[HSE06, with r2SCAN's spin-orbit correction] Rb₂SiAs₂ (Ibam, #72): calculated cell absorber E_g = 1.70 eV
[DD-RSH-CAM with spin-orbit coupling] Mg2ZnAs2 (P3m1): calculated DD-RSH-CAM minimum direct gap minus fundamental gap = 0.38 eV